| crystal | case | functional | remark | result |
|---|---|---|---|---|
| Rh | W at a substitutional site | r2SCAN | the same calculation in PBEsol missed its lab check | one third of the trace of the isotropic elastic dipole tensor, Tr(P)/3 (positive if the defect expands the lattice) 3.3 eV |
| in-plane diffusion of C in the Σ3 (112)/[1-10] symmetric tilt GB of BCC Mo | - | r2SCAN | this method missed its lab check | E(substitutional C) − E(most stable C state there) 2.25 eV; energy difference between interstitial C and the most stable state of C there 0.00 eV |
| reaction Ir(cyclo[CCHCHCHCH])* → Ir* + cyclo[CCHCHCHCH]* on Si-terminated IrSi(011) (axes b < a < c) | - | r2SCAN+rVV10//rev-vdW-DF2 | this method puts whole depositions too far uphill | reaction energy with each species adsorbed separately 1.21 eV |
| (101)-oriented α-cristobalite SiO<sub>2</sub> with a single-silanol surface concentration of 4.9 × 10¹⁴ cm⁻² | O atom (in C8H21HfO4; bonded to H, C and Hf; donating an H bond to O) of reacted Hf(OEt)4 (turned into C8H21HfO4 (with H from the slab, on O)), coverage 0.61 × 10¹⁴ cm⁻² | r2SCAN ΔSCF on r2SCAN+rVV10 geometries | not checked against measurements; other products may be lower | core-level O 1s binding-energy shift (relative to O bonded to C and Hf in gaseous Hf(OEt)4) 2.09 eV; initial-state part of the O 1s shift (relative to O bonded to C and Hf in gaseous Hf(OEt)4) 2.05 eV; final-state (screening) part of the O 1s shift (relative to O bonded to C and Hf in gaseous Hf(OEt)4) 0.04 eV |
| pristine (101) face of TiO<sub>2</sub> in the anatase structure | ordered monolayer of the sulfonic acid C6H6O3S (R-SO3H → RSO3* + H*, R = phenyl, H* on a surface anion) | r2SCAN+rVV10 on rev-vdW-DF2 geometries | this kind of calculation missed its lab check | surface coverage that minimizes the energy per molecule (out of 2.58, 3.45 and 5.17) 2.58 molecules/nm² |
| gas-phase reaction [MoMe5]2 → 2 MoMe5 | - | ωB97M-V//PBE0-D3(BJ) | not checked against measurements; spin-contaminated; a ground state's spin is unsure; the dimer is a loose pair | dissociation enthalpy ΔH at 298 K 12.8 kJ mol⁻¹; ΔG<sub>rxn</sub> at 298 K and 1 bar -35 kJ mol⁻¹; ΔG<sub>rxn</sub> at 500 K and 1 bar -72 kJ mol⁻¹; ΔG<sub>rxn</sub> at 700 K and 1 bar -109 kJ mol⁻¹ |
| the gas-phase reaction AlMe2(iPr-amd) → AlMe2 + iPr-amd | iPr-amd: N,N'-diisopropylacetamidinato | ωB97M-V//PBE0-D3(BJ) | not checked against measurements | BDE_298 516.9 kJ mol⁻¹; ΔG<sub>rxn</sub> at 298 K and 1 bar 457 kJ mol⁻¹; ΔG<sub>rxn</sub> at 500 K and 1 bar 416 kJ mol⁻¹; ΔG<sub>rxn</sub> at 700 K and 1 bar 374 kJ mol⁻¹ |
| AlN | C-for-Al substitution, RTA at 300 K, 1×10²⁰ cm⁻³ defects in the -1 charge state, C displaced from the lattice site on relaxation, without phonon–carrier scattering | r2SCAN + T-matrix and Boltzmann transport | this method missed its lab check on dopants that give free carriers; the defect's scattering is probably a little low | phonon frequency at 50% cumulative lattice thermal conductivity 3.4 THz; phonon mean free path Λ corresponding to a normalized cumulative thermal conductivity of 50% 570 nm |